Simulation summary

Calculations on N* on Mo(110) with 1.7 pre-adsorbed C$_6$H$_6$* per nm² (A = 1.75 nm²) with rev-vdW-DF2 (remark: this method missed its lab check on clean surfaces; the clean surface's cell may differ in width) yield an adsorption energy penalty vs. the clean surface (positive = weaker binding) of -0.08 eV.